Hf5ZrC4N2 (P3m1, No. 156), neutral C on the N site (site 1 of 2), 48-atom cell, from the pure elements by r2SCAN+SOC (remark: doubtful: it includes the strain energy of another functional's geometry) → formation enthalpy 1.6 eV
WRuCo2 (P4/mmm), neutral Co vacancy, 32-atom cell, from the pure elements by r2SCAN → formation enthalpy 2.3 eV
Pd3CuO6 (R3), neutral Cu-on-Pd antisite (site 1 of 3), 40-atom cell, from the pure elements by MACE-MPA-0 (machine-learned potential) → formation enthalpy -0.3 eV
Sr2Rh4ZnSn3 (P-4m2, No. 115), neutral Sn monovacancy (4-fold site), 30-atom cell, from the pure elements by r2SCAN → formation enthalpy 2.6 eV